Simulation summary

crystal  case  method  remark  result
dried amorphous SiO2, with strained, exposed Si and 1.4 free OH per nm²  F atom (in CF2; bonded to C; one of 2 alike) of reacted CF2 (inserted into a surface Si-O bond), coverage 0.69 per nm²  r2SCAN+rVV10  one small patch, and a learned potential made the glass; the surface is metastable, as it has a lower form; other products may be lower  F-C bond distance 1.36 Å; vertical distance above the highest heavy atom of the adsorbate-free surface 0.3 Å
gaseous trifluoroacetylacetone (enol) (Htfac)  F atom (bonded to C; one of 3 alike), in the isolated-molecule limit  r2SCAN+rVV10  -  F-C bond distance 1.34 Å
(0001) surface of ruthenium with every fcc hollow occupied by one hydrogen atom  F atom (in CHF2; bonded to C; one of 2 alike) of reacted CF2 (turned into CHF2 (with H from the slab, on Ru)), surface concentration Γ = 0.99 nm⁻²  r2SCAN+rVV10  other products may be lower  F-C bond distance 1.36 Å; vertical distance above the highest heavy atom of the adsorbate-free surface 3.0 Å
clean NiSi(010) surface (indexed in Pnma with b as the shortest axis)  F atom (in CF2; bonded to C; one of 2 alike) of reacted CF3 (split into CF2 (on Si) and F (on Si)), surface concentration Γ = 0.89 nm⁻²  r2SCAN+rVV10  the thin slab distorts; the surface is metastable, as it has a lower form; other products may be lower  F-C bond distance 1.35 Å; vertical distance above the highest heavy atom of the adsorbate-free surface 2.4 Å